Compound	Space group	Case	Method	Lowest optical phonon frequency at Γ (imaginary shown as negative) [cm-1]
α-germanium(II) telluride	#160	at 3 GPa	DFT-r2SCAN	91.83
trigonal Pt6GeSi2	#157	-	MACE-MPA-0 (machine-learned potential)	-55.05
Mg2CdZnO4	Pm	-	MACE-MPA-0 (machine-learned potential)	75.50
molybdenum(IV) selenide	-	freestanding sheet, +1% biaxial strain in its plane	DFT-r2SCAN	165.6
tetragonal K2NiO2	#139	-1.2% biaxial strain in the (001) plane	PW91	93.60
monoclinic TaVO4	#14	-	RPBE	-39.48
CuPt-ordered In0.5Ga0.5As	-	-1.5% biaxial strain in the (0001) plane	PET-OMAD-S (machine-learned potential)	41.12
rhombohedral Co5Pd	#155	-	SevenNet-0 (machine-learned potential)	88.50